## CdSnSe2 (P4/mmm)
SCAN results
remark: doubtful
mean Fermi velocity: 7.355 10⁵ m/s

## K1 Rb1 Sb2 Sn2 (P4mm)
MACE-MPA-0 (machine-learned potential) results
elastic constant C11: 22.37 GPa
elastic constant C12: 24.70 GPa
elastic constant C13: 9.87 GPa
elastic constant C33: 25.32 GPa
elastic constant C44: 4.60 GPa

## Ru2FePd5 (I4/mmm)
HSE06 results
remark: not the ground state; doubtful; without LO-TO splitting
highest zone-center phonon: 214 cm-1

## Cd4 Mg1 Se5 (I4̄m2)
PET-OMAD-S (machine-learned potential) results
shear modulus (Hill average): 14.01 GPa
Young's modulus (Hill average): 38.43 GPa
elastic constant C11: 73.18 GPa
elastic constant C12: 32.31 GPa
elastic constant C13: 44.39 GPa
elastic constant C33: 59.15 GPa